α-cristobalite SiO2(101) with a single-silanol surface concentration of 4.9 × 10¹⁴ cm⁻², reaction O-H* + SiI4 → O-SiI3* + HI (first ligand exchange), calculated in a cell of 1.63 square nanometers
functional: HSE06-D3(BJ)//r2SCAN+rVV10
remark: not checked against measurements
adsorption energy E_ads of the reactant (negative = exothermic): -0.89 eV
final-state energy with the by-product desorbed, referenced to the isolated reactants: -0.61 eV
reaction energy ΔE at the best site sampled, with reactants and products at infinite separation: -0.81 eV
energy change on going from infinitely separated reactants to surface-bound products, before any desorb: -1.12 eV
ΔE for desorption of the volatile product: 0.51 eV

(2×1)-reconstructed Si(100) carrying one Cl on every dimer atom, etch step (*Si)2(*SiCl)CCl + Cl(g) → (*Si)(*SiCl)CCl2 + *Si• (Cl• breaking the C-Si back bond, from the C side; C in place of the reacting Si atom), simulation cell with a 1.18 nm² cross-section parallel to the surface
functional: HSE06-D3(BJ)//r2SCAN+rVV10
remark: not checked against measurements; without the halogen atom's spin-orbit coupling
E_ads before reaction (negative = bound): -0.26 eV

clean Ge(100)-p(2×2) with buckled dimers, reaction NH3 → NH2* + H* (dissociative adsorption), cell cross-section 1.28 nm² parallel to the surface
functional: rev-vdW-DF2//r2SCAN+rVV10
remark: not checked against measurements
E_ads before reaction (negative = bound): -1.00 eV
reaction energy relative to the separated reactants: -0.49 eV
reaction energy at the most stable site found, from separated reactants to product: -0.68 eV